First-principles data

Calculations on CuInTiSe3 (space group P21/m, monoclinic) with DFT-r2SCAN yield a density of electronic states at ε_F of 0.041 per eV per atom. Calculations on Cs2U3TaO12 (space group C2/m, monoclinic) with r²SCAN+U yield a mean Bader charge on cesium atoms of 0.92 e, a mean Bader charge on uranium atoms of 3.01 e, a mean Bader charge on tantalum atoms of 3.07 e and a mean Bader charge on oxygen atoms of -1.16 e.